First-principles data

When a surface Zr atom (bonded to 6 O, and to Cl of the adsorbate; 1.2 Å below the adsorbate-free surface's top heavy atom) beside the adsorbed product of the step O-H* + TaCl5 → O-TaCl4* + HCl on OH-terminated m-ZrO<sub>2</sub>(-111) (4.5 bridging OH nm⁻²) (0.75 nm⁻² coverage) is calculated with r²SCAN ΔSCF on r²SCAN+rVV10 geometries (remark: its lab check passed, but had no case like this; its calibration, in a metal, may not carry over; the product may have lower forms; less sure for a transition metal in a compound), the BE(Zr 3d5/2) relative to E<sub>vac</sub> of the surface prior to adsorption (single-line experimental calibration) is 186.42 eV.